Relaxed structures from a DFT study of interstitial H near the interface of Al2SiO5 on GaN(0001)

They can include metastable forms and reference structures, such as a clean host or a free molecule. Learned potentials proposed many of the starting structures, and made any amorphous part.

A periodic cell (Al30Ga75H5N75O76Si15, charge +1), relaxed in r2SCAN:
276
Lattice="11.4785 0 0 -0.4415 11.47 0 0.5053 -0.5656 23.5528" pbc="T T T"
N 3.586 0.925 0.021
N 0.475 1.665 0.029
N 10.29 7.817 0.018
N 7.233 8.629 0.048
N 0.997 10.128 0.017
N 2.694 3.969 0.076
N 8.07 5.555 0.074
N 9.385 10.868 0.065
Ga 8.454 0.722 0.508
Ga 5.379 1.504 0.512
Ga 10.686 3.006 0.622
Ga 7.567 3.731 0.55
Ga 4.512 4.521 0.574
Ga 1.412 5.286 0.621
Ga 9.863 5.989 0.614
Ga 6.702 6.837 0.625
Ga 3.681 7.548 0.567
Ga 0.589 8.334 0.641
Ga 5.843 9.856 0.576
Ga 2.823 10.557 0.593
Ga 2.245 2.193 0.683
Ga 8.937 9.083 0.721
Ga -0.328 11.386 0.706
N 8.474 0.685 2.48
N 5.395 1.45 2.481
N 7.598 3.74 2.51
N 4.513 4.503 2.539
N 3.622 7.562 2.532
N 5.846 9.884 2.532
N 2.759 10.616 2.546
N 2.294 2.194 2.603
N 10.695 2.984 2.566
N 1.426 5.298 2.562
N 9.83 6.037 2.557
N 6.725 6.813 2.574
N 0.564 8.328 2.565
N 8.957 9.095 2.627
N -0.34 11.379 2.618
Ga 6.716 0.192 3.177
Ga 3.643 0.926 3.199
Ga 0.53 1.703 3.244
Ga 8.916 2.469 3.169
Ga 5.833 3.232 3.167
Ga 2.754 3.999 3.191
Ga 11.145 4.765 3.215
Ga 8.046 5.525 3.182
Ga 4.953 6.286 3.181
Ga 1.885 7.06 3.231
Ga 10.279 7.812 3.232
Ga 7.16 8.596 3.207
Ga 4.082 9.345 3.189
Ga 1.005 10.114 3.232
Ga 9.357 10.897 3.224
N 6.723 0.183 5.132
N 8.93 2.464 5.122
N 5.836 3.232 5.12
N 2.746 3.99 5.145
N 8.052 5.525 5.135
N 4.951 6.29 5.131
N 4.074 9.35 5.143
N 3.632 0.929 5.152
N 0.54 1.694 5.186
N 11.148 4.758 5.153
N 1.873 7.061 5.17
N 10.274 7.826 5.172
N 7.162 8.594 5.154
N 0.991 10.117 5.175
N 9.37 10.888 5.165
Ga 11.578 -0.091 5.83
Ga 8.488 0.69 5.793
Ga 5.394 1.455 5.78
Ga 2.313 2.209 5.811
Ga 10.691 2.976 5.789
Ga 7.602 3.736 5.766
Ga 4.513 4.509 5.776
Ga 1.436 5.271 5.798
Ga 9.822 6.035 5.78
Ga 6.713 6.8 5.771
Ga 3.646 7.566 5.801
Ga 0.561 8.34 5.831
Ga 8.931 9.097 5.798
Ga 5.834 9.866 5.792
Ga 2.757 10.618 5.823
N 8.501 0.685 7.74
N 5.383 1.46 7.725
N 10.7 2.975 7.736
N 7.604 3.731 7.718
N 4.504 4.51 7.725
N 1.439 5.273 7.743
N 9.835 6.036 7.72
N 6.707 6.795 7.719
N 3.647 7.56 7.743
N 8.935 9.09 7.748
N 5.829 9.866 7.743
N 11.571 -0.099 7.793
N 2.307 2.202 7.778
N 0.572 8.354 7.781
N 2.749 10.612 7.785
Ga 6.719 0.195 8.344
Ga 8.055 5.532 8.311
Ga 3.642 0.919 8.412
Ga 0.526 1.694 8.396
Ga 8.939 2.472 8.374
Ga 5.824 3.247 8.364
Ga 2.755 4.002 8.397
Ga 11.156 4.757 8.363
Ga 4.947 6.278 8.405
Ga 1.893 7.055 8.399
Ga 10.279 7.821 8.37
Ga 7.159 8.577 8.365
Ga 4.072 9.325 8.431
Ga 9.352 10.864 8.426
Ga 0.993 10.133 8.478
N 8.077 5.546 10.237
N 6.712 0.223 10.266
N 8.951 2.488 10.334
N 5.815 3.263 10.311
N 11.171 4.751 10.315
N 1.9 7.05 10.334
N 10.313 7.809 10.309
N 7.148 8.564 10.304
N 3.639 0.909 10.382
N 0.504 1.688 10.361
N 2.744 4 10.367
N 4.94 6.255 10.364
N 4.072 9.294 10.383
N 9.312 10.852 10.406
N 0.981 10.163 10.496
Ga 5.404 1.462 10.935
Ga 2.289 2.199 10.891
Ga 7.6 3.792 10.851
Ga 9.834 6.036 10.861
Ga 6.72 6.774 10.894
Ga 5.848 9.88 10.896
Ga 8.441 0.71 10.958
Ga 10.7 3.002 10.981
Ga 1.436 5.295 10.969
Ga 0.587 8.316 10.96
Ga 8.913 9.014 11.011
Ga 11.488 -0.069 11.051
Ga 4.503 4.504 11.052
Ga 3.646 7.519 11.123
Ga 2.819 10.587 11.12
H 9.027 8.653 12.493
O 6.005 10.341 12.607
O 7.575 3.829 12.701
O 9.794 5.674 12.71
O 6.837 6.401 12.682
O 8.345 1.081 12.829
O 5.45 1.814 12.796
O 2.236 2.08 12.755
O 0.971 8.175 12.779
O 11.088 0.367 12.907
O 11.103 3.154 12.892
O 4.155 4.162 12.927
O 1.189 5.453 12.875
O 3.576 7.072 12.905
O 3.295 10.43 12.893
Al 7.108 2.258 13.398
Al 0.615 1.773 13.519
Al 11.141 4.83 13.496
Al 8.19 5.425 13.509
Al 3.866 2.239 13.607
Al 2.149 6.668 13.795
Al 9.503 0.18 13.877
O 8.136 10.092 14.018
Si 6.447 10.078 14.095
Si 0.553 8.825 14.203
Al 6.346 7.042 14.283
Si 2.868 10.796 14.386
Si 4.271 4.768 14.458
O 10.495 8.871 14.499
O 1.322 10.22 14.46
O 8.123 7.028 14.624
O 5.942 8.65 14.634
O 3.471 0.893 14.662
Al 8.828 8.628 14.846
O 8.762 4.471 14.884
O 5.554 5.601 14.862
O 7.102 2.404 15.069
O 4.08 3.253 15.147
O 2.945 5.518 15.125
O 1.164 7.55 15.111
O 6.464 -0.276 15.153
O 0.791 1.725 15.196
O 11.2 5.248 15.28
O 9.735 0.752 15.459
O 3.542 10.268 15.854
Si 9.766 4.758 16.038
Al 0.097 6.758 16.441
O 8.639 9.224 16.426
Al 5.601 -0.383 16.639
Al 1.06 0.811 16.572
Si 6.667 2.44 16.561
Al 3.632 2.391 16.748
O 5.305 1.52 16.846
O 10.102 3.379 16.888
O 0.767 10.561 16.907
Al 9.487 1.366 16.998
O 1.756 3.517 16.993
Al 2.765 5.034 16.971
O 9.697 6.119 16.963
O 6.609 3.891 17.214
O 2.681 0.977 17.309
Al 2.65 10.635 17.404
O 7.772 1.606 17.506
O 1.454 6.178 17.463
O 11.165 8.128 17.459
Al 11.707 3.229 17.727
O 6.709 6.81 17.722
O 6.52 10.122 17.74
O 4.004 3.889 17.758
O 3.88 6.621 17.772
Si 8.134 9.701 17.825
O 11.301 1.381 17.884
Si 0.382 9.42 18.008
O 9.346 -0.276 18.233
Al 8.432 6.748 18.222
O 4.202 10.805 18.218
O 2.017 9.049 18.266
Si 5.34 6.915 18.544
Al 2.394 7.319 18.486
Al 5.569 4.079 18.587
O 8.431 8.455 18.832
Al 10.73 0.151 19.247
O 11.317 4.061 19.222
Al 5.448 10.093 19.216
O 11.22 10.193 19.236
Al 7.526 1.704 19.349
O 8.833 5.312 19.274
O 4.981 8.319 19.318
O 9.145 2.519 19.447
O 6.219 2.821 19.641
O 5.449 5.583 19.552
Si 9.729 4.066 19.671
O 7.038 0.071 19.918
O 1.938 6.854 20.115
H 0.707 6.349 20.433
O 10.696 0.889 20.903
O 5.316 10.069 21.102
O 11.492 6 21.175
O 1.792 -0.403 21.282
O 7.644 1.889 21.345
O 1.43 2.559 21.273
O 10.072 3.773 21.304
O 9.32 7.391 21.279
O 6.369 7.52 21.344
O 2.906 8.897 21.349
O 8.017 9.935 21.338
O 4.61 2.7 21.39
O 2.261 4.766 21.351
O 4.142 6.655 21.412
O 0.249 8.603 21.417
Al 9.419 2.096 21.542
Si 6.257 2.932 21.502
Al 0.417 4.17 21.516
O 6.788 4.457 21.496
Al 5.769 5.86 21.486
Al 4.658 8.446 21.506
Si 6.721 10.872 21.481
Si 2.584 6.367 21.565
Al 0.86 0.966 21.728
Al 7.896 8.23 21.712
Al 3.037 3.227 21.788
Si 10.784 7.362 21.841
Si 1.535 9.559 21.804
H 4.048 0.359 22.553
H 8.53 4.986 22.607
H 9.882 10.247 22.597
N 7.163 -0.328 23.27
N 2.335 6.531 23.342
N 9.461 1.925 23.431
N 6.311 2.693 23.404
N 11.689 4.193 23.456
N 5.486 5.72 23.497
N 4.633 8.738 23.477

A periodic cell (Al30Ga75H5N75O76Si15, charge +1), relaxed in r2SCAN:
276
Lattice="11.4785 0 0 -0.4415 11.47 0 0.5053 -0.5656 23.5528" pbc="T T T"
N 3.587 0.93 0.016
N 10.26 7.842 0.045
N 0.984 10.139 0.033
N 0.476 1.664 0.063
N 2.701 3.966 0.084
N 8.076 5.551 0.075
N 7.224 8.614 0.084
N 9.374 10.868 0.074
Ga 8.445 0.706 0.519
Ga 5.386 1.503 0.479
Ga 3.644 7.551 0.539
Ga 7.571 3.736 0.572
Ga 4.514 4.517 0.574
Ga 1.414 5.291 0.626
Ga 9.876 5.997 0.608
Ga 6.695 6.816 0.646
Ga 0.57 8.335 0.647
Ga 5.823 9.852 0.574
Ga 2.812 10.56 0.585
Ga 2.251 2.196 0.692
Ga 10.702 3.001 0.673
Ga 8.94 9.084 0.74
Ga -0.336 11.382 0.723
N 8.467 0.68 2.49
N 5.398 1.448 2.464
N 7.598 3.741 2.528
N 4.514 4.498 2.544
N 3.616 7.563 2.527
N 5.841 9.884 2.531
N 2.755 10.618 2.546
N 2.295 2.192 2.613
N 10.695 2.978 2.607
N 1.426 5.295 2.575
N 9.827 6.036 2.565
N 6.724 6.809 2.59
N 0.557 8.331 2.577
N 8.947 9.098 2.646
N -0.348 11.378 2.636
Ga 6.709 0.19 3.176
Ga 3.648 0.924 3.193
Ga 8.912 2.464 3.181
Ga 5.831 3.228 3.168
Ga 2.753 3.998 3.193
Ga 11.145 4.768 3.223
Ga 8.049 5.525 3.193
Ga 4.944 6.287 3.175
Ga 1.882 7.062 3.228
Ga 10.274 7.811 3.237
Ga 7.153 8.595 3.21
Ga 4.074 9.342 3.181
Ga 1.002 10.113 3.234
Ga 9.351 10.895 3.237
Ga 0.534 1.698 3.258
N 6.721 0.182 5.133
N 8.927 2.461 5.136
N 5.835 3.228 5.125
N 8.051 5.524 5.147
N 4.948 6.288 5.131
N 4.073 9.349 5.142
N 3.635 0.929 5.153
N 0.541 1.693 5.2
N 2.745 3.988 5.151
N 11.146 4.758 5.167
N 1.869 7.06 5.173
N 10.268 7.826 5.18
N 7.158 8.593 5.159
N 0.989 10.118 5.182
N 9.365 10.889 5.178
Ga 11.575 -0.092 5.832
Ga 8.483 0.688 5.801
Ga 5.395 1.452 5.782
Ga 2.315 2.207 5.81
Ga 10.691 2.974 5.794
Ga 7.601 3.734 5.769
Ga 4.511 4.508 5.773
Ga 1.436 5.27 5.798
Ga 9.821 6.035 5.785
Ga 6.709 6.8 5.771
Ga 3.644 7.565 5.794
Ga 0.556 8.338 5.827
Ga 8.925 9.097 5.801
Ga 5.832 9.866 5.79
Ga 2.756 10.616 5.817
N 5.389 1.455 7.731
N 10.701 2.972 7.748
N 7.606 3.73 7.724
N 4.503 4.507 7.727
N 1.44 5.271 7.747
N 9.834 6.037 7.727
N 6.706 6.797 7.722
N 3.647 7.559 7.739
N 5.832 9.868 7.743
N 11.566 -0.096 7.796
N 8.497 0.686 7.75
N 2.308 2.199 7.78
N 0.566 8.351 7.78
N 8.93 9.092 7.755
N 2.748 10.609 7.784
Ga 8.053 5.534 8.309
Ga 6.722 0.189 8.358
Ga 3.644 0.919 8.4
Ga 0.529 1.692 8.402
Ga 8.939 2.469 8.381
Ga 5.826 3.245 8.357
Ga 2.754 3.996 8.395
Ga 11.155 4.758 8.36
Ga 4.946 6.277 8.398
Ga 1.893 7.056 8.389
Ga 10.271 7.824 8.37
Ga 7.154 8.58 8.371
Ga 4.079 9.323 8.416
Ga 9.349 10.867 8.428
Ga 0.984 10.132 8.46
N 8.076 5.548 10.237
N 6.722 0.215 10.291
N 8.955 2.486 10.349
N 5.82 3.262 10.304
N 11.172 4.754 10.315
N 1.901 7.055 10.326
N 10.299 7.816 10.314
N 7.143 8.569 10.316
N 3.648 0.906 10.372
N 0.515 1.684 10.378
N 2.74 3.987 10.372
N 4.94 6.254 10.36
N 4.083 9.294 10.366
N 9.309 10.86 10.407
N 0.964 10.162 10.474
Ga 7.602 3.795 10.844
Ga 5.412 1.464 10.923
Ga 2.303 2.185 10.905
Ga 9.832 6.039 10.852
Ga 6.718 6.775 10.892
Ga 0.579 8.316 10.941
Ga 5.846 9.88 10.93
Ga 8.45 0.711 10.984
Ga 10.709 3.004 10.977
Ga 4.503 4.5 11.035
Ga 1.442 5.299 10.955
Ga 8.906 9.025 11.017
Ga 2.801 10.577 11.048
Ga 11.48 -0.071 11.057
Ga 3.648 7.526 11.105
H 9.003 8.749 12.516
O 7.583 3.839 12.694
O 9.807 5.69 12.705
O 6.85 6.411 12.683
O 5.984 10.307 12.663
O 5.478 1.819 12.782
O 2.284 1.965 12.784
O 0.934 8.175 12.767
O 3.196 10.341 12.825
O 11.059 0.371 12.925
O 8.349 1.071 12.87
O 11.151 3.16 12.887
O 4.148 4.144 12.898
O 1.207 5.473 12.858
O 3.584 7.1 12.893
Al 7.123 2.276 13.399
Al 0.621 1.754 13.51
Al 11.164 4.843 13.471
Al 8.205 5.427 13.505
Al 3.905 2.2 13.612
Al 2.148 6.711 13.772
Al 9.495 0.183 13.949
O 8.107 10.1 14.145
Si 0.487 8.833 14.177
Si 6.418 10.059 14.161
Al 6.322 7.012 14.284
Si 2.76 10.72 14.294
Si 4.23 4.756 14.422
O 1.171 10.3 14.364
O 10.439 8.817 14.505
O 3.762 0.745 14.656
O 8.098 6.987 14.664
O 5.946 8.617 14.684
O 8.834 4.431 14.832
O 5.535 5.556 14.839
Al 8.783 8.595 14.921
O 7.051 2.436 15.069
O 3.969 3.249 15.114
O 2.94 5.558 15.093
O 1.175 7.606 15.095
O 6.417 -0.296 15.218
O 0.897 1.701 15.175
O 11.257 5.256 15.258
O 9.783 0.761 15.533
O 3.343 10.133 15.75
Si 9.833 4.719 15.99
Al 5.071 0.007 16.207
Al 0.156 6.76 16.426
Al 1.036 0.747 16.544
O 8.694 9.108 16.543
Si 6.653 2.505 16.575
O 5.202 1.719 16.812
Al 3.493 2.532 16.802
O 10.187 3.334 16.807
O 9.714 6.051 16.937
O 0.737 10.511 16.898
O 1.846 3.53 16.969
Al 2.842 5.14 16.956
Al 9.473 1.438 17.063
O 2.706 0.932 17.205
O 6.662 3.96 17.233
O 1.504 6.208 17.442
Al 2.612 10.54 17.377
O 7.71 1.59 17.483
O 11.184 8.097 17.453
Al 0.305 3.211 17.683
O 3.921 6.649 17.684
O 4.032 3.983 17.761
O 6.761 6.871 17.843
O 11.393 1.375 17.891
Si 8.285 9.673 17.938
Si 0.374 9.386 18.027
O 4.272 10.813 17.955
Al 8.467 6.554 18.178
O 6.744 9.781 18.155
O 9.413 -0.281 18.275
O 2.016 9.058 18.283
Al 2.452 7.333 18.516
Al 5.589 4.134 18.599
Si 5.322 6.95 18.565
O 8.824 8.284 18.853
O 11.366 4.069 19.129
Al 5.382 10.084 19.132
O 9.239 2.462 19.216
O 11.188 10.166 19.239
Al 10.795 0.2 19.271
O 8.856 5.211 19.273
O 4.803 8.312 19.322
Al 7.562 1.758 19.356
O 6.244 2.875 19.629
Si 9.81 3.981 19.61
O 5.391 5.621 19.565
H 9.251 8.276 19.742
O 7.032 0.186 19.986
O 2.025 6.927 20.098
O 10.699 0.893 20.938
O 5.298 10.064 21.021
O 10.136 3.688 21.232
O 9.365 7.493 21.239
O 1.742 -0.385 21.279
O 7.753 2.08 21.292
O 1.448 2.56 21.291
O 2.292 4.746 21.342
O 6.352 7.529 21.32
O 7.986 9.859 21.265
O 4.643 2.72 21.387
O 11.539 5.952 21.396
O 0.243 8.617 21.441
O 2.909 9.018 21.356
Si 6.707 10.826 21.426
Si 6.289 2.989 21.49
O 6.759 4.53 21.5
Al 5.7 5.893 21.521
Si 2.486 6.361 21.522
O 4.085 6.681 21.501
Al 4.603 8.46 21.472
Al 0.446 4.224 21.56
Al 9.471 2.082 21.651
Al 0.865 0.992 21.768
Al 3.061 3.228 21.791
Si 10.844 7.309 21.845
Al 7.873 8.188 21.791
Si 1.51 9.581 21.815
H 4.039 0.357 22.549
H 8.513 4.979 22.607
H 9.894 10.23 22.608
N 7.172 -0.337 23.219
N 6.333 2.699 23.391
N 2.303 6.53 23.356
N 9.47 1.917 23.499
N 11.688 4.16 23.504
N 5.478 5.725 23.526
N 4.625 8.749 23.467

A periodic cell (Al30Ga75H5N75O76Si15, charge +1), relaxed in r2SCAN:
276
Lattice="11.4785 0 0 -0.4415 11.47 0 0.5053 -0.5656 23.5528" pbc="T T T"
N 3.588 0.93 0.023
N 0.476 1.672 0.041
N 10.293 7.885 0.027
N 7.241 8.623 0.035
N 0.987 10.14 0.01
N 2.697 3.977 0.07
N 8.08 5.57 0.067
N 9.379 10.891 0.074
Ga 8.452 0.743 0.513
Ga 5.387 1.506 0.508
Ga 7.573 3.745 0.546
Ga 3.656 7.542 0.541
Ga 10.687 3.018 0.636
Ga 4.511 4.525 0.579
Ga 1.418 5.298 0.623
Ga 9.881 6.009 0.603
Ga 6.7 6.839 0.623
Ga 5.848 9.849 0.566
Ga 2.838 10.563 0.599
Ga 2.251 2.207 0.685
Ga 0.6 8.328 0.653
Ga 8.931 9.106 0.725
Ga -0.34 11.4 0.718
N 8.473 0.696 2.484
N 5.398 1.452 2.48
N 7.602 3.749 2.508
N 4.513 4.506 2.544
N 3.62 7.567 2.524
N 5.848 9.888 2.525
N 2.758 10.622 2.545
N 2.295 2.2 2.604
N 10.694 2.988 2.579
N 1.43 5.304 2.569
N 9.832 6.052 2.552
N 6.726 6.819 2.573
N 0.567 8.34 2.571
N 8.952 9.107 2.631
N -0.341 11.384 2.624
Ga 6.716 0.194 3.176
Ga 3.646 0.933 3.198
Ga 0.532 1.71 3.249
Ga 8.914 2.478 3.175
Ga 5.836 3.237 3.164
Ga 2.755 4.005 3.195
Ga 11.146 4.775 3.211
Ga 8.049 5.534 3.178
Ga 4.951 6.293 3.174
Ga 1.89 7.066 3.232
Ga 10.278 7.823 3.232
Ga 7.158 8.6 3.208
Ga 4.083 9.345 3.182
Ga 1.006 10.122 3.238
Ga 9.354 10.906 3.229
N 6.723 0.185 5.132
N 8.928 2.468 5.127
N 5.837 3.235 5.119
N 2.746 3.993 5.149
N 8.053 5.53 5.133
N 4.95 6.295 5.128
N 4.075 9.354 5.139
N 3.633 0.933 5.151
N 0.541 1.698 5.19
N 11.147 4.764 5.153
N 1.873 7.066 5.173
N 10.274 7.833 5.172
N 7.161 8.598 5.155
N 0.992 10.123 5.179
N 9.369 10.894 5.168
Ga 11.578 -0.086 5.832
Ga 8.486 0.694 5.795
Ga 5.395 1.459 5.78
Ga 2.314 2.213 5.812
Ga 10.691 2.982 5.788
Ga 7.601 3.741 5.766
Ga 4.513 4.513 5.773
Ga 1.435 5.275 5.796
Ga 9.822 6.04 5.778
Ga 6.713 6.803 5.769
Ga 3.647 7.57 5.799
Ga 0.56 8.344 5.831
Ga 8.929 9.102 5.798
Ga 5.833 9.869 5.792
Ga 2.759 10.621 5.822
N 8.5 0.687 7.742
N 5.383 1.462 7.726
N 10.7 2.978 7.736
N 7.603 3.734 7.718
N 4.504 4.511 7.724
N 1.438 5.276 7.742
N 9.834 6.039 7.719
N 6.707 6.797 7.718
N 3.647 7.564 7.742
N 8.934 9.092 7.75
N 5.827 9.868 7.744
N 11.57 -0.097 7.794
N 2.308 2.203 7.78
N 0.571 8.357 7.781
N 2.75 10.614 7.784
Ga 6.718 0.196 8.345
Ga 8.054 5.534 8.31
Ga 3.643 0.921 8.412
Ga 0.525 1.696 8.395
Ga 8.938 2.474 8.373
Ga 5.823 3.248 8.363
Ga 2.755 4.004 8.395
Ga 11.154 4.76 8.36
Ga 4.946 6.28 8.402
Ga 1.893 7.057 8.396
Ga 10.278 7.823 8.37
Ga 7.156 8.579 8.364
Ga 4.071 9.327 8.432
Ga 9.351 10.866 8.427
Ga 0.993 10.136 8.475
N 8.075 5.545 10.237
N 6.713 0.222 10.268
N 8.949 2.487 10.334
N 5.814 3.261 10.311
N 11.169 4.752 10.312
N 1.899 7.051 10.331
N 10.311 7.809 10.309
N 7.145 8.564 10.305
N 3.639 0.908 10.384
N 0.504 1.688 10.36
N 2.742 4 10.365
N 4.938 6.255 10.361
N 4.069 9.295 10.386
N 9.31 10.85 10.408
N 0.981 10.165 10.49
Ga 5.405 1.461 10.936
Ga 2.289 2.199 10.888
Ga 7.598 3.79 10.852
Ga 9.832 6.035 10.86
Ga 6.717 6.773 10.892
Ga 5.846 9.88 10.897
Ga 11.488 -0.07 11.048
Ga 8.442 0.71 10.959
Ga 10.699 3.001 10.975
Ga 4.501 4.503 11.049
Ga 1.434 5.296 10.962
Ga 0.586 8.319 10.954
Ga 8.911 9.011 11.01
Ga 3.644 7.518 11.121
Ga 2.815 10.587 11.121
H 9.014 8.633 12.489
O 5.98 10.343 12.611
O 7.57 3.82 12.702
O 9.791 5.666 12.708
O 6.832 6.391 12.678
O 8.349 1.075 12.83
O 5.453 1.805 12.801
O 2.237 2.072 12.753
O 0.98 8.196 12.77
O 11.093 0.358 12.907
O 11.103 3.148 12.885
O 4.156 4.153 12.921
O 1.183 5.454 12.867
O 3.578 7.065 12.903
O 3.261 10.426 12.903
Al 7.111 2.25 13.405
Al 0.615 1.769 13.513
Al 11.139 4.822 13.488
Al 8.186 5.415 13.507
Al 3.866 2.227 13.604
Al 2.154 6.653 13.792
Al 9.507 0.171 13.877
O 8.131 10.086 14.004
Si 6.443 10.072 14.092
Si 0.549 8.816 14.2
Al 6.343 7.031 14.278
Si 2.858 10.79 14.402
Si 4.275 4.756 14.452
O 10.489 8.873 14.479
O 1.32 10.198 14.522
O 8.122 7.014 14.618
O 5.944 8.641 14.628
O 3.465 0.889 14.671
Al 8.824 8.617 14.825
O 8.753 4.455 14.881
O 5.555 5.591 14.859
O 7.12 2.384 15.08
O 4.092 3.24 15.141
O 2.943 5.498 15.114
O 1.149 7.524 15.092
O 6.466 -0.289 15.158
O 0.786 1.729 15.19
O 11.193 5.22 15.275
O 9.739 0.736 15.462
O 3.543 10.268 15.868
Si 9.758 4.731 16.034
Al 0.096 6.721 16.424
O 8.619 9.203 16.407
Al 5.611 -0.393 16.648
Al 1.069 0.855 16.584
Si 6.685 2.429 16.573
Al 3.662 2.376 16.738
O 5.322 1.506 16.851
O 10.1 3.347 16.879
Al 9.5 1.374 16.992
O 1.744 3.505 16.998
Al 2.764 5.022 16.965
O 9.691 6.084 16.967
O 0.698 10.617 16.976
O 6.617 3.881 17.222
O 2.697 0.974 17.307
O 1.455 6.17 17.442
O 11.14 8.122 17.392
Al 2.658 10.641 17.416
O 7.79 1.598 17.525
Al 11.701 3.244 17.749
O 4.007 3.876 17.741
O 3.884 6.615 17.726
O 6.7 6.789 17.73
O 6.53 10.121 17.746
Si 8.139 9.683 17.811
O 11.313 1.381 17.919
Si 0.374 9.384 17.962
O 9.389 -0.312 18.216
Al 8.421 6.728 18.216
O 2 9.046 18.207
O 4.21 10.8 18.231
Si 5.321 6.904 18.535
Al 2.403 7.307 18.469
Al 5.562 4.078 18.588
O 8.444 8.44 18.819
Al 10.744 0.124 19.248
O 11.3 4.105 19.208
Al 5.46 10.076 19.221
O 8.808 5.318 19.29
O 4.977 8.311 19.305
O 11.17 10.048 19.291
Al 7.529 1.719 19.37
O 9.146 2.54 19.471
O 6.199 2.815 19.639
O 5.397 5.58 19.554
Si 9.73 4.091 19.686
O 7.088 0.068 19.931
O 2.036 7.004 20.095
H 11.31 9.218 20.452
O 10.684 0.875 20.895
O 5.364 10.042 21.092
O 1.73 -0.359 21.247
O 9.374 7.391 21.245
O 7.642 1.92 21.349
O 1.412 2.58 21.282
O 10.089 3.805 21.31
O 2.314 4.744 21.286
O 6.37 7.5 21.337
O 0.176 8.739 21.337
O 2.951 9.061 21.334
O 8.055 9.902 21.34
O 4.604 2.623 21.407
O 11.664 6.02 21.41
Al 9.417 2.127 21.531
Si 6.239 2.924 21.512
Al 0.44 4.24 21.532
O 6.729 4.461 21.495
Al 5.707 5.864 21.497
Si 2.484 6.357 21.497
O 4.089 6.683 21.474
Al 4.65 8.439 21.505
Si 6.759 10.845 21.479
Al 0.827 1.014 21.748
Al 7.914 8.188 21.697
Al 3.044 3.219 21.779
Si 1.596 9.658 21.834
Si 10.819 7.284 21.851
H 4.067 0.379 22.555
H 8.538 4.999 22.599
H 9.857 10.267 22.608
N 7.178 -0.33 23.26
N 2.322 6.534 23.34
N 9.467 1.938 23.424
N 6.314 2.697 23.414
N 11.697 4.185 23.487
N 5.484 5.722 23.512
N 4.633 8.742 23.478
